Simulation summary

isolated neutral Al–Br atom pair, lowest-energy state found, zero impact parameter, as a function of c.m. collision energy; scalar-relativistic ωB97M-V (remark: not checked against measurements); distance of closest approach at 1000 eV: 0.4889 Å; distance of closest approach at 3000 eV: 0.3205 Å
atomic F on N-precovered Mo(110) (8.0 N/nm²), surface cell area 1.12 nm²; rev-vdW-DF2; net atoms-in-molecules (AIM) charge of the adsorbate: -0.66 e; change in surface work function after adsorption: 0.16 eV; highest-frequency harmonic mode of the adsorbate: 412 cm^-1
CH_S substitutional complex in monolayer 1T-SnS₂ without substrate; HSE06 (remark: a further charge may be stable); most positive stable charge state: 1 e; lower end of the range of stable charges: -1 e
amorphous phase of In-Ga-Zn-O with 2:1:2 cation stoichiometry, H atom (neighbours In at 1.93 Å (which has 4 O), In at 2.05 Å (5 O); nearest O at 2.58 and 2.70 Å) at an O vacancy holding two H (charge 0; as two H on metals; the missing O was bonded to 2 In and 2 Zn; nearest metals In at 2.2 Å, In at 2.2 Å, Zn at 2.6 Å, Zn at 3.1 Å and In at 3.7 Å); HSE06 on r²SCAN geometries (remark: such values missed their lab check, which had only other elements; a learned potential made the glass); quadrupolar coupling C_Q(²H): -0.028 MHz; asymmetry ηQ of the quadrupole coupling tensor: 0.60
am-InGaZnO₄, O atom (bonded to 2 In and 1 Zn; 3.27 Å from the defect) at an O vacancy holding two H (charge 0; as two H on metals; the missing O was bonded to 2 In and 1 Ga; nearest metals In at 2.0 Å, Ga at 2.0 Å, In at 2.9 Å, Ga at 3.6 Å and Ga at 3.9 Å); r²SCAN (remark: not checked against measurements; a learned potential made the glass; includes a lasting rearrangement of the glass; with the core hole its sign may differ); ΔEB(O 1s, initial state) with respect to the pristine-film O average: -0.37 eV; initial-state chemical shift of the O 1s XPS binding energy from the same atom's defect-free value: 0.25 eV
solution-phase equilibrium C₃H₂O₄²⁻ + [Pt(H₂O)₄]²⁺ ⇌ [Pt(C₃H₂O₄)(H₂O)₂]⁰ + 2 H₂O (solvent: water), ligand, in any protonation state: malonate; PBE0-D3(BJ)/SMD//B3LYP-D4 with 12 explicit outer waters (remark: the same calculation in ωB97M-V/SMD missed its lab check; the method's mean absolute error on like measurements is 2.2 log units); log10 of the stability constant at 25 °C: 11.0
a-Si₃N₄ with 4.3 NH₂/nm² and 4.3 NH/nm², reaction B2H6 → B2H6* (in which its B-H bond parts), cell footprint 1.16 nm², gas pressure set to 10 Pa; transition-state theory on optB88-vdW//r²SCAN+rVV10 (remark: r2SCAN+rVV10 missed its lab check on sticking probabilities; its edge-sharing tetrahedra may be unusually reactive; one patch of a glass that a learned potential made; other bonds change too; the slab has a lower form); log10 of the rate constant of the reverse reaction in s⁻¹ at 250 °C: 7.0
YAG (Y3Al5O12) (Ia-3d), interstitial Si; HSE06 (remark: a lower state may be missing; the host's gap may be too narrow; this method missed its lab check); (+2/+4) charge transition level above the VBM: 3.74 eV; (+2/+4) charge transition level below the CBM: 2.55 eV; (0/+2) charge transition level above the VBM: 5.17 eV; (0/+2) charge transition level below the CBM: 1.13 eV
gas-phase dissociation MoCpBr → MoBr + Cp; CCSD(T)//ωB97X-D3(BJ) (remark: not checked against measurements); BDE(0 K): 3.99 eV
loss of one H atom from adsorbed C₂H₅ to the surface, forming CH₃CH* and H*, on Si-terminated MoSi₂(112) in the tetragonal phase; RPBE//rev-vdW-DF2 (remark: not checked against measurements); reaction energy with each species adsorbed separately: 0.61 eV
OH-terminated m-HfO₂(1̄11) (terminal OH: 2.3 nm⁻², bridging OH: 2.3 nm⁻²), C atom (bonded to H and 2 C, and to Hf of the surface) of intact adsorbed MgCp2, adsorbate coverage of 0.76 per nm²; r²SCAN on r²SCAN+rVV10 geometries (remark: partly dissociated, with a bond stretched by over 18%); ground-state Bader charge of C: -0.27 e; Bader charge of C with the core hole (hole charge included): -1.32 e; gain in QTAIM electron population of the adsorbate due to the core hole (exaggerates the charge transfer): 0.19
[VCl₆]⁻(aq), singlet state, octahedral geometry; B3LYP-D4/C-PCM with no outer waters; internuclear distance of the V–Cl bond: 2.278 Å
dissociation of SiOC(CF₃)(CHC(CF₃)(O))* into hfac* and Si* on Ir(111), hfac: hexafluoroacetylacetonate; rev-vdW-DF2; O-Si bond length in the transition state (breaking bond): 2.43 Å; abs(ν_imag) at the TS, rigid slab: 143 cm^-1; net adsorbate charge at the transition state from Bader analysis: 0.07 e; zero-point vibrational energy correction to the forward reaction barrier: -0.02 eV
rutile tin(IV) oxide, Ga interstitial (Gaᵢ), lowest-energy structure on the migration pathway; HSE06 (remark: not checked against measurements); P_min (q = +3, EF at VBM), lowest principal value of the elastic dipole tensor Pij (P > 0 for expansion): 6.2 eV; intermediate principal component of the defect elastic dipole in charge state +3, Fermi energy at the valence-band maximum, positive for a defect that expands the host: 10.7 eV; largest principal value of the elastic dipole tensor in charge state +3 with the Fermi level at the VBM (positive for lattice expansion): 18.3 eV
Si(100)-(2×1), with one F on each dimer atom, etch step (*Ge)2(*GeF)SiF + F(g) → (*Ge)2SiF2 + *GeF• (F• breaking the Si-Ge dimer bond, from the Si side; Ge in place of three of the site's Si neighbours), 1.18 nm² cell; HSE06-D3(BJ)//r²SCAN+rVV10 with a ωB97M-V cluster correction (remark: not checked against measurements); energy of reaction, separated reactants to product: -4.36 eV
AlMe3 adsorbate on Ge(100)-(2×1) with every dimer atom carrying one Cl, molecular adsorption, coverage 0.78 nm⁻²; rev-vdW-DF2//r²SCAN+rVV10 (remark: not checked against measurements; counts from the monomer, though the vapour can be largely dimers; at best metastable, as a reacted form is lower in r2SCAN+rVV10); adsorption energy (negative if bound): -0.35 eV
film of HfO₂ on SiO₂-covered Si(001), O atom (bonded to 2 Si at 1.62 Å with an angle of 147°; 3.3 Å from the defect's centre; 2.5 Å into the amorphous SiO2 from the Si/SiO2 interface at the channel's upper face) at a Si dangling bond (backed by two Si and one O) with added OH (charge 0; 0.2 Å into the amorphous SiO2 from the Si/SiO2 interface at the channel's upper face) in a stack; HSE06 ΔSCF (remark: atoms' shifts narrowly missed their lab check; one small model of the interface); defect-induced shift in the O 1s binding energy of the same atom: 0.15 eV
ordered Hf₀.₅Zr₀.₅O₂ (Pc), C–N defect pair (CO–NO), ordered alloy, ground-state structure in each charge state; HSE06 (remark: not checked against measurements); relaxation volume ΔV_rel of the +3 charge state, Fermi energy at the valence band edge: 8.3 Å^3; defect relaxation volume in charge state +3 at EF = E_CBM: 13.5 Å^3; rate of change of the formation energy with equibiaxial tensile strain in (001), charge +3, Fermi level at the top of the valence band: -92 meV/%; dE^f/dε under [100] uniaxial tension, charge state +3, EF = EV: -125 meV/%
rock-salt MgO supercell with 2 of its 16 Mg atoms replaced by Be, lowest arrangement found, stress-free, space group Cc; HSE06 on r²SCAN+rVV10 geometries (remark: not checked against measurements); theoretical energy band gap: 6.36 eV
anatase (titanium(IV) oxide), Cl diffusing interstitially, path: the lowest for long-range travel within one plane, charge -1; r²SCAN (remark: a rival form or path lies close; not checked against measurements); lowest principal value of the elastic dipole difference, saddle point minus orientation-averaged ground state (positive = expansive): -10.6 eV; intermediate principal value of the saddle-point elastic dipole tensor relative to the orientation-averaged ground state (positive = expansive): -4.5 eV; ΔP_max, largest principal elastic dipole of the transition state after subtracting the orientation-averaged ground-state dipole (positive for dilatation of the crystal): 3.4 eV
Cu(111) (clean surface), full inhibitor layer of aniline (bound by aniline → C6H6N* + ½ H2), 1.48 nm² slab cell, inhibitor loading 5.4 molecules/nm²; RPBE//r²SCAN+rVV10 (remark: r2SCAN+rVV10 missed its lab check on layers' densities and losses; the full layer is unfavourable at 200 °C and 100 Pa); mean ΔEr per molecule: 1.56 eV; reaction energy of putting back the most weakly held molecule: 2.85 eV
Cu(CH3N(CH3)CH2C(CH3)O) adsorbed on Al-terminated θ-CuAl2(001); rev-vdW-DF2; net atoms-in-molecules (AIM) charge of the adsorbate: -2.17 e; ΔΦ upon adsorption (1 adsorbate per 1.46 nm²): -0.85 eV; highest-frequency harmonic mode of the adsorbate: 3041 cm^-1
gaseous RuHF3, name: trifluorohydridoruthenium; ωB97M-V//ωB97X-D3(BJ) (remark: a ground state's spin is unsure); cation relaxation energy (E_relaxed − E_neutral geometry): -0.31 eV; anion energy change on optimisation from the neutral molecule's geometry: -1.52 eV
the gas-phase silylation Nb(CH3O)5 + SiH4 → Nb(CH3O)4(SiH3) + CH3OH; PW6B95-D3(BJ)//ωB97X-D3(BJ) (remark: not checked against measurements); enthalpy of activation at 298 K (singlet pathway, from separated reactants): 122.8 kJ mol⁻¹